Computed values

formula; space group; case; theory; mean electron effective mass [electron masses]
Al3YO6; R-3; -; DFT (PBEsol); 0.42
YAgF4; P4/mmm; -; LAK; 0.56
3R-Lu2CCl2; -; at 1 gigapascals; r2SCAN+D3(BJ); 0.49
Rb2Ge2Se5; P21/c; same cell size and shape as K2Ge2Se5; DFT (r2SCAN); 0.46